Calculations on CsAu4Se3 in P4/mmm with DFT (PBEsol) yield a DOS at E$_{F}$ of 0.370 states/eV per atom. With DFT (PBE), we obtain for AuSbSe2 in C2/m a DOS at E$_{F}$ of 0.250 states/eV per atom. With r2SCAN meta-GGA, we obtain for SrZrFe$_{4}$ in F$\bar{4}$3m, #216 (at 8 GPa) a DOS at E$_{F}$ of 0.903 states/eV per atom, a spin polarization near the Fermi level of -69.06 % and a maximum site-projected spin moment of 2.427 μB. With DFT-LDA, we obtain for Pb$_{2}$TiNbO$_{6}$ in P4/mmm, #123 a DOS at E$_{F}$ of 0.254 states/eV per atom. Calculations on MoReSe4 in P-6m2 with DFT-LDA yield a DOS at E$_{F}$ of 0.555 states/eV per atom and a maximum site-projected spin moment of 0.000 μB. With DFT (PBEsol), we obtain for θ-TaN in P$\bar{6}$m2, #187 a DOS at E$_{F}$ of 0.033 states/eV per atom. With DFT-LDA, we obtain for Sn in Fm$\bar{3}$m, #225 a DOS at E$_{F}$ of 0.524 states/eV per atom. With DFT (PBEsol), we obtain for InBNSb in P3m1, #156 (-0.75% (11$\bar{2}$0) biaxial strain) a DOS at E$_{F}$ of 0.150 states/eV per atom, an energy relative to the unstrained structure of 1.420 meV/atom and an avg. in-plane stress (+ = tension) of -1.702 GPa. With DFT (PBEsol), we obtain for ordered Sn$_{0.5}$Ge$_{0.5}$ in I$\bar{4}$m2, #119 ([110] axis strained uniaxially by -1%) a DOS at E$_{F}$ of 0.432 states/eV per atom, a Fermi velocity averaged over the Fermi surface of 12.60 10⁵ m/s, an energy relative to the unstrained structure of 0.927 meV/atom and a longitudinal stress in uniaxial tension (+) or compression (−) of -1.082 GPa. Calculations on Sn4CuAu3 in P-3m1 (+1% biaxial strain in the (0001) plane) with PBE+D3 yield a DOS at E$_{F}$ of 0.349 states/eV per atom. With PBE+D3(BJ), we obtain for Al$_{3}$Sn in I4/mmm, #139 a DOS at E$_{F}$ of 0.394 states/eV per atom and a Fermi velocity averaged over the Fermi surface of 13.51 10⁵ m/s. Calculations on CdSiN$_{2}$ in P$\bar{6}$m2, #187 (with the lattice vectors of ZnSiN$_{2}$) with DFT-LDA yield a DOS at E$_{F}$ of 0.348 states/eV per atom. Calculations on MnWCoNi in Fmmm (+1.5% biaxial strain in the (001) plane) with DFT-LDA yield a DOS at E$_{F}$ of 1.314 states/eV per atom, an energy relative to the unstrained structure of 9.006 meV/atom and an avg. in-plane stress (+ = tension) of 8.645 GPa. Calculations on ZrSiCSn in P3m1, #156 with DFT (PBE) yield a DOS at E$_{F}$ of 0.575 states/eV per atom. Calculations on ReWS$_{2}$Se$_{2}$ in P$\bar{6}$m2, #187 ([1$\bar{1}$00] axis strained uniaxially by -2%) with DFT-LDA yield a DOS at E$_{F}$ of 0.286 states/eV per atom. With optB86b-vdW, we obtain for Nb$_{3}$CrN$_{4}$ in Imm2, #44 (at 12 GPa) a DOS at E$_{F}$ of 0.352 states/eV per atom.